Simulation summary

Task: estimate the PBEsol on HSE06 bands + SOC result for SrPbSe₂ in P4/mmm.
Answer: directionally averaged electron mobility at 300 K 359.2 cm²/Vs, electron mobility perpendicular to the c axis at 300 K 366.4 cm²/Vs, c-axis electron mobility at 300 K 344.8 cm²/Vs, one-third of the trace of the hole mobility tensor at 300 K 263.5 cm²/Vs, hole mobility perpendicular to the c axis at 300 K 273.3 cm²/Vs and c-axis hole mobility at 300 K 243.9 cm²/Vs

Task: estimate the DFT-PBEsol result for ordered In₀.₆Al₀.₄P₀.₆Sb₀.₄ in R3m.
Answer: lowest optical phonon frequency at Γ (imaginary shown as negative) 28.39 cm^-1